{"formula": "(0 1 0)-oriented GaIrYLa surface", "sg": "Amm2", "case": "thickness t = 10.4 Å", "xc": "hybrid DFT (HSE06)", "electronic density of states near the Fermi level (within about 0.2 eV) [states/eV per atom]": 0.600}
{"formula": "GaTi4C2As", "sg": "P-6m2", "xc": "DFT-PBEsol", "electronic density of states near the Fermi level (within about 0.2 eV) [states/eV per atom]": 0.554, "G_VRH [GPa]": 85.17, "aggregate Young's modulus Y (VRH) [GPa]": 217.3, "c11 [GPa]": 247.4, "c12 [GPa]": 137.3, "c13 [GPa]": 101.0}
{"formula": "TaSn2", "sg": "P6422", "case": "(0001) surface, 14.8 Å film", "xc": "DFT (LDA)", "electronic density of states near the Fermi level (within about 0.2 eV) [states/eV per atom]": 0.812}
{"formula": "ZrNiB4", "sg": "Cmmm", "case": "(110) surface, 11.2 Å film", "xc": "TASK", "electronic density of states near the Fermi level (within about 0.2 eV) [states/eV per atom]": 0.281}
{"formula": "(11-20)-oriented ZrTi2CrN4 surface", "sg": "R3m", "case": "thickness t = 6.1 Å", "xc": "DFT-PBEsol", "electronic density of states near the Fermi level (within about 0.2 eV) [states/eV per atom]": 0.522, "spin polarization around the Fermi energy [%]": 8.73}
{"formula": "(1 1 1)-oriented WCs2Br6 surface", "sg": "Fm-3m", "case": "thickness t = 18.3 Å", "xc": "optB88-vdW", "electronic density of states near the Fermi level (within about 0.2 eV) [states/eV per atom]": 1.417}
{"formula": "Pd3NbZr4", "case": "(110)-oriented film, ~7 Å thick, outermost Pd replaced by Pt", "xc": "DFT (r2SCAN)", "electronic density of states near the Fermi level (within about 0.2 eV) [states/eV per atom]": 1.306}
{"formula": "CuAuZr", "case": "(100)-oriented film, ~8 Å thick, outermost Au replaced by Pt", "xc": "DFT-PBEsol", "remark": "doubtful", "electronic density of states near the Fermi level (within about 0.2 eV) [states/eV per atom]": 0.828, "max. atomic spin moment ms [Bohr magnetons]": 0.262}
{"formula": "(1 0 1)-oriented PtMo surface", "sg": "P4/mmm", "case": "thickness t = 4.5 Å", "xc": "DFT (r2SCAN)", "remark": "doubtful", "electronic density of states near the Fermi level (within about 0.2 eV) [states/eV per atom]": 1.099}
{"formula": "(11-20)-oriented Ti2WSiC4 surface", "sg": "P3m1", "case": "thickness t = 8.1 Å", "xc": "SOGGA", "electronic density of states near the Fermi level (within about 0.2 eV) [states/eV per atom]": 0.418}
{"formula": "Zr2MoB6", "sg": "P6/mmm", "case": "(10-10) surface, 4.6 Å film", "xc": "r2SCAN+SOC", "electronic density of states near the Fermi level (within about 0.2 eV) [states/eV per atom]": 0.437}
{"formula": "AgAuZr4", "sg": "P4/mmm", "xc": "DFT-PBEsol", "electronic density of states near the Fermi level (within about 0.2 eV) [states/eV per atom]": 0.595, "G_VRH [GPa]": 43.45, "aggregate Young's modulus Y (VRH) [GPa]": 116.5, "c11 [GPa]": 178.5, "c12 [GPa]": 70.43, "c13 [GPa]": 113.4}